Calculated properties

[PBEsol] ZrAu2, (100) film, about 7 Å thick, with Ag for the outermost Au: average nearest-neighbor distance ⟨d_NN⟩ = 2.772 Å, vertical height h between the lowest and highest atoms = 5.287 Å, shortest interatomic distance between a substituted site and the remainder of the film = 2.827 Å
[r2SCAN] SnZr4C2Se(11-20) surface [P-6m2, no. 187], slab thickness = 8.5 Å: workfunction = 3.45 eV
[r2SCAN] VPt2SSe5 [Cm], sheet, 1 layer (remark: doubtful): conduction band minimum below the vacuum level = 5.01 eV
[HSE03+SOC] Cd2ZnS2Te [P3m1], (11-20) surface, 6.2 Å film: ionization potential = 5.82 eV
[PBEsol] orthorhombic CuSrO2, O-site N (3-fold site), 1 out of 16: density of states within about 0.4 eV of the Fermi energy = 0.223 states/eV per atom
[HSE06] RuBi2CaO6 [R3, no. 146], neutral Bi vacancy (site 1 of 2), periodic cell with 30 atoms: density of states within about 0.4 eV of the Fermi energy = 0.001 states/eV per atom, total magnetic moment per cell = 9 μB, maximum local spin moment = 1.848 μB
[HSE06] InTi3(111) surface [Pm-3m, no. 221], slab thickness = 7.1 Å: workfunction = 4.26 eV
[HISS] Pd2Y7S2(010) surface [Imm2, no. 44], slab thickness = 22.3 Å: workfunction = 3.65 eV
[SG4] InCaF6, (001)-oriented slab, ~13 Å thick, outermost F replaced by Cl: workfunction = 8.20 eV
[revPBE0] ScCu4In3O8 [P2/m], neutral In vacancy (site 2 of 3), 32-atom cell: total magnetic moment per cell = 3 μB, maximum local spin moment = 0.367 μB
[HSE12s] calcium zirconium oxide [R-3, no. 148]: calculated E_gap = 6.89 eV
[PBEsol] Ni8Hf [I4/mmm, no. 139] (remark: without LO-TO splitting): highest phonon wavenumber at q = 0 (without LO–TO splitting) = 280 1/cm